DD-r2SCAN gives a Mo-on-Sn substitution (Mo$_\text{Sn}$) in rutile O$_{2}$Sn (space group P4$_{2}$/mnm, #136) (lowest formation energy configuration for each q) (remark: not checked against measurements) a relaxation volume for q = +1, E$_{F}$ at the VBM of -4.1 Å^3 and a relaxation volume at charge +1, Fermi level at the bottom of the conduction band of 4.6 Å^3.
HSEsol predicts that a Sn-on-Ga substitution paired with a Zn-on-Ga substitution (Sn$_\text{Ga}$–Zn$_\text{Ga}$) in beta-Ga$_{2}$O$_{3}$ (lowest formation energy configuration for each q) (remark: not checked against measurements) has a relaxation volume of the defect with charge 0 of 9.4 Å^3, a rate of change of formation energy with (001) in-plane biaxial tensile strain at charge 0 of -156 meV/% and a ∂E$_{form}$/∂ε for [100] uniaxial loading with free lateral relaxation, tensile strain positive, charge 0 of -32 meV/%.
HSE predicts that a C-on-O substitution paired with a Nb-on-Zr substitution (C$_\text{O}$–Nb$_\text{Zr}$) in monoclinic O$_{2}$Zr (space group P2$_{1}$/c, #14) (lowest formation energy configuration for each q) (remark: not checked against measurements) has a relaxation volume for q = -1, E$_{F}$ at the VBM of 0.9 Å^3, a relaxation volume at charge -1, Fermi level at the bottom of the conduction band of 1.5 Å^3, a strain derivative of the defect formation energy, dE_f/dε, for biaxial tension in the (001) plane, q = -1, E$_{F}$ at the VBM of -30 meV/% and a strain derivative of the defect formation energy under uniaxial tension along [100], charge state -1, Fermi level at the VBM of -38 meV/%.
r²SCAN gives Hf on La's site next to a vacancy of O in hexagonal La2O3 (space group P-3m1) (in its lowest form at each charge) (remark: not checked against measurements) a relaxation volume for q = +2, E$_{F}$ at the VBM of -7.8 Å^3 and a relaxation volume at charge +2, Fermi level at the bottom of the conduction band of -7.2 Å^3.
DD-r2SCAN predicts that F on O's site next to Zr on Sc's site in cubic Sc2O3 (space group Ia-3) (in its lowest form at each charge) (remark: not checked against measurements) has a relaxation volume of the defect with charge 0 of 7.0 Å^3, a minimum dE_f/dε over defect orientations for biaxial tensile strain in the (001) plane, charge state 0 of -102 meV/%, a largest (most positive or least negative) strain derivative of the formation energy among defect orientations, (001) biaxial tension, q = 0 of -88 meV/%, a lowest slope of formation energy vs. tensile strain among defect orientations, uniaxial stress along [110], charge 0 of -50 meV/% and a maximum ∂E$_{form}$/∂ε over orientations, uniaxial tension along [110] with lateral relaxation, charge state 0 of -17 meV/%.
r²SCAN predicts that oxygen trapped by the niobium vacancy in niobium silicide (NbSi$_{2}$) (space group P6$_{2}$22, #180) (O in 3-fold Si coordination) (remark: rough, from a coarse k-mesh) has a V$_{rel}$ of -0.3 Å^3.
DD-r2SCAN gives Au on a lattice site paired with Sb on a lattice site (Au$_\text{Si}$–Sb$_\text{Si}$) in diamond cubic Si (space group Fd$\bar{3}$m, #227) (lowest formation energy configuration for each q) (remark: the spin is unsure) a relaxation volume for q = +1, E$_{F}$ at the VBM of 14.8 Å^3, a relaxation volume at charge +1, Fermi level at the bottom of the conduction band of 12.1 Å^3, a lower bound over defect orientations of the formation energy change per unit tensile biaxial strain in the (001) plane, charge +1, Fermi level at VBM of -134 meV/%, a max. slope of formation energy vs. (001) biaxial tensile strain across orientational variants of the defect, q = +1, E$_{F}$ = VBM of -80 meV/%, a lowest slope of formation energy vs. tensile strain among defect orientations, uniaxial stress along [110], charge +1, Fermi level at the valence band maximum of -98 meV/% and a max. dE_f/dε over orientations (uniaxial stress ∥ [110], tensile ε > 0, q = +1, E$_{F}$ = E$_{VBM}$) of 10 meV/%.
HSE gives a S-on-As substitution paired with a Zn-on-Ga substitution (S$_\text{As}$–Zn$_\text{Ga}$) in CuAu-I ordered As$_{2}$GaIn (ordered phase of the alloy, minimum-energy defect configuration at each q) (remark: not checked against measurements) a relaxation volume of the defect with charge 0 of -4.3 Å^3, a rate of change of formation energy with (001) in-plane biaxial tensile strain at charge 0 of 9 meV/%, a minimum strain derivative of the defect formation energy over orientations, uniaxial tension along [100] of the tetragonal cell, charge state 0 of 0 meV/% and a max ∂E$_{form}$/∂ε for uniaxial stress along tetragonal [100], tension positive, maximum taken over orientations, charge state q = 0 of 9 meV/%.
HSE gives a La-on-Hf substitution paired with a Ta-on-Hf substitution (La$_\text{Hf}$–Ta$_\text{Hf}$) in monoclinic HfO$_{2}$ (lowest formation energy configuration for each q) (remark: not checked against measurements) a relaxation volume for q = -1, E$_{F}$ at the VBM of 11.9 Å^3 and a relaxation volume at charge -1, Fermi level at the bottom of the conduction band of 11.9 Å^3.
r²SCAN predicts that a B-on-C substitution paired with a S-on-C substitution (B$_\text{C}$–S$_\text{C}$) in 4H-CSi (lowest formation energy configuration for each q) (remark: not checked against measurements) has a relaxation volume for q = -1, E$_{F}$ at the VBM of 16.1 Å^3, a relaxation volume at charge -1, Fermi level at the bottom of the conduction band of 15.8 Å^3, a strain derivative of the defect formation energy, dE_f/dε, for biaxial tension in the (001) plane, q = -1, E$_{F}$ at the VBM of -413 meV/%, a lowest slope of formation energy vs. tensile strain among defect orientations, uniaxial stress along [100], charge -1, Fermi level at the valence band maximum of -179 meV/% and a max. dE_f/dε over orientations (uniaxial stress ∥ [100], tensile ε > 0, q = -1, E$_{F}$ = E$_{VBM}$) of -138 meV/%.
r²SCAN predicts that the N vacancy at the coherent twin boundary through the cations on (111) in HfN (space group Fm-3m) has a ΔV$_{rel}$ at a site remote from the fault plane of 0.0 Å^3.
r²SCAN gives N$_\text{i}$ migration in tantalum silicide (TaSi$_{2}$) (space group P6$_{2}$22, #180) (N adjacent to 1 Si and 2 Ta at the highest saddle for diffusion parallel to the (001) plane) (remark: rough, from a coarse k-mesh) a V$_{rel}$ of 11.6 Å^3.